Computed values

## SnSi5C6 in P3m1, No. 156
GFN1-xTB (tight binding) results
C13: 82.40 GPa
C33: 425.4 GPa
C44: 96.86 GPa

## ordered ScGa0.5Al0.5O3 in P-6m2, No. 187
DFT (PBEsol) results
C13: 144.4 GPa
C33: 296.2 GPa
C44: 118.2 GPa

## lutetium aluminum oxide LuAl3O6 in R3, No. 146
r2SCAN meta-GGA results
C13: 103.3 GPa
C33: 333.9 GPa
C44: 108.3 GPa
VRH Poisson's ratio: 0.270
speed of sound (longitudinal, polycrystalline): 7.675 km s⁻¹
transverse acoustic velocity v_T in polycrystalline form: 4.306 km s⁻¹

## NaAgTe in P4/nmm
r2SCAN meta-GGA results
C13: 23.25 GPa
C33: 49.13 GPa
C44: 12.94 GPa
VRH Poisson's ratio: 0.315
speed of sound (longitudinal, polycrystalline): 2.990 km s⁻¹
transverse acoustic velocity v_T in polycrystalline form: 1.554 km s⁻¹

## NbMoN2 in P-6m2
DFT (PBEsol) results
C13: 215.6 GPa
C33: 637.7 GPa
C44: 110.8 GPa

## ordered Sc0.5In0.5N in R-3m, No. 166
DFT (PBE) results
C13: 88.83 GPa
C33: 339.4 GPa
C44: 76.88 GPa
VRH Poisson's ratio: 0.264
speed of sound (longitudinal, polycrystalline): 7.023 km s⁻¹
transverse acoustic velocity v_T in polycrystalline form: 3.978 km s⁻¹

## S in P3_121, No. 152
DFT (PBE) results
remark: doubtful: it relaxed to a cell whose proportions differ from the given one's by over 8%
C13: 1.39 GPa
C33: 93.62 GPa
C44: 0.99 GPa
VRH Poisson's ratio: 0.256
experiment: S (amorphous, glassy): Poisson's ratio = 0.379 (273 K)

## scandium manganese aluminum carbide ScMn2AlC in P4/mmm, No. 123, FM
DFT (PBEsol) results
C13: 28.44 GPa
C33: 364.8 GPa
C44: 45.22 GPa
max. atomic spin moment m_s: 1.376 Bohr magnetons
VRH Poisson's ratio: 0.274
speed of sound (longitudinal, polycrystalline): 7.416 km s⁻¹

## lithium mercury iodide Li2HgI4 in I-4, No. 82
revPBE+D3(BJ) results
C13: 14.90 GPa
C33: 21.86 GPa
C44: 7.54 GPa
VRH Poisson's ratio: 0.356
speed of sound (longitudinal, polycrystalline): 2.242 km s⁻¹
transverse acoustic velocity v_T in polycrystalline form: 1.059 km s⁻¹

## SnSi2C3 in P3m1, No. 156
DFT (PBEsol) results
C13: 65.89 GPa
C33: 448.2 GPa
C44: 113.0 GPa

## gallium nitride GaN in P-6m2, No. 187
DFT-LDA results
remark: doubtful: it relaxed to a cell whose proportions differ from the given one's by over 8%
C13: 41.05 GPa
C33: 45.33 GPa
C44: 24.14 GPa
VRH Poisson's ratio: 0.328
experiment: GaN (P63mc): Poisson's ratio = 0.18 (single crystal, 298 K)

## bct Sn in I4/mmm
DFT (PBEsol) results
C13: 53.72 GPa
C33: 50.91 GPa
C44: 23.05 GPa
VRH Poisson's ratio: 0.430
speed of sound (longitudinal, polycrystalline): 2.878 km s⁻¹
transverse acoustic velocity v_T in polycrystalline form: 1.006 km s⁻¹
experiment: Sn (I41/amd): longitudinal speed of sound = 3320 m/s (298 K, rolled), transverse speed of sound = 1594 m/s (293 K); Sn (beta (white tin), I41/amd): Poisson's ratio = 0.33

## In2NAs in P-4m2
DFT (PBEsol) results
C13: 69.67 GPa
C33: 104.5 GPa
C44: 33.88 GPa
VRH Poisson's ratio: 0.357
Vickers hardness H_V from an empirical formula: 3.950 GPa
speed of sound (longitudinal, polycrystalline): 4.340 km s⁻¹

## ordered Cs0.5Li1.5S in P-3m1, No. 164
DFT (PBE) results
C13: 4.95 GPa
C33: 8.94 GPa
C44: 3.92 GPa
VRH Poisson's ratio: 0.312
speed of sound (longitudinal, polycrystalline): 2.544 km s⁻¹
transverse acoustic velocity v_T in polycrystalline form: 1.330 km s⁻¹

## Ga5P3As2 in R3m
DFT (PBE) results
C13: 30.68 GPa
C33: 149.2 GPa
C44: 41.57 GPa
VRH Poisson's ratio: 0.227
Vickers hardness H_V from an empirical formula: 7.062 GPa
speed of sound (longitudinal, polycrystalline): 5.439 km s⁻¹

## ordered Mg0.5Cd0.5Te0.25Se0.75 in R3m, No. 160
DFT (PBEsol) results
C13: 32.06 GPa
C33: 73.62 GPa
C44: 12.09 GPa
VRH Poisson's ratio: 0.359
speed of sound (longitudinal, polycrystalline): 3.761 km s⁻¹
transverse acoustic velocity v_T in polycrystalline form: 1.765 km s⁻¹